Computed values

## LaZnC [C2/m]
r2SCAN results
bulk modulus −V(∂P/∂V): 61.5 GPa

## CrRuRhSi [F-43m]
r2SCAN results
average volume of chromium atoms by Bader partitioning: 9.1 Å^3
average volume of ruthenium atoms by Bader partitioning: 15.8 Å^3
average volume of rhodium atoms by Bader partitioning: 15.7 Å^3
average volume of silicon atoms by Bader partitioning: 11.2 Å^3

## YNi₂Al [Pmma]
r2SCAN results
formation energy: -0.5 eV atom⁻¹

## NH4(H3PO4)(H2PO4) [P21/c]
r2SCAN+rVV10 results
O 2p electron count per atom (filled states): 5.0
band center ε_2p − E_VBM of occupied O states: -2.74 eV

## CuPd5Se8 [F-43m]
r2SCAN results
Cu 3d electron count per atom (filled states): 9.7
mean energy of the filled copper 3d states measured from the Fermi level: -2.63 eV
Pd 4d electron count per atom (filled states): 8.8
mean energy of the filled palladium 4d states measured from the Fermi level: -3.78 eV
Se 4p electron count per atom (filled states): 4.4
mean energy of the filled selenium 4p states measured from the Fermi level: -3.79 eV

## Ca₃Pd₄Al₄ [Immm]
r2SCAN results
elastic constant C11: 131 GPa
elastic constant C12: 71.7 GPa
elastic constant C13: 59.4 GPa
elastic constant C22: 124 GPa
elastic constant C23: 54.8 GPa
elastic constant C33: 140 GPa

## NaCdSe [P1̄]
r2SCAN+rVV10 results
selenium electric field gradient (V_zz): 5.50 ×10²¹ V/m²
asymmetry parameter of the electric field gradient at Se: 0.57

## Na₂CeCl₆ [R3̄]
HSE06 results
calculated band gap: 3.3 eV

## Ba3Zn2NpO9 [P-3m1]
HSE06 results
calculated band gap: 0.0 eV

## Sc₃OS [Cmcm]
r2SCAN results
spectral extent of optical hyperbolicity: 0.00 eV
mean interband ε″ (800–2500 nm): 24

## NaInGeTe₄ [I4̄]
r2SCAN+rVV10 results
E(VB) − E(VB−1): 0.03 eV

## Sr₉Ni₇O₂₁ [P1]
r2SCAN+U results
separation of the two highest valence bands in the VBM spin channel: 0.01 eV
magnitude of the VBM offset between spin channels: 0.01 eV

## Sr₂Ti₂O₅ [Pbam]
r2SCAN+U results
G: 72.1 GPa
modulus of elasticity: 180 GPa
negative ratio of transverse to axial strain: 0.25
calculated density: 4.89 g/cm3
bulk modulus −V(∂P/∂V): 116 GPa
A^U: 0.19

## C₇H₄N₂O₂Se [P2₁]
r2SCAN+rVV10 results
calculated minimum direct energy gap: 2.09 eV

## La₅Ga₄ [C2/m]
r2SCAN results
average QTAIM charge of La: 1.09 e
average QTAIM charge of Ga: -1.36 e

## YMgRhIn₃ [Pmma]
r2SCAN results
ε_1 at 633 nm: 1.5
ε″(633 nm): 31